According to HSE06, a C atom (bonded to 4 Si at 1.83 to 1.91 Å; 2.2 Å from the defect's centre; 2.2 Å into the 4H-SiC from the interface) at interstitial H (charge -1; 3.7 Å into the 4H-SiC from the interface) in a stack of SiO₂/4H-SiC(112̄0) system with nitrogen incorporation (remark: one small model of the interface) has a q_IAO(C) in the ground state of -1.13 e.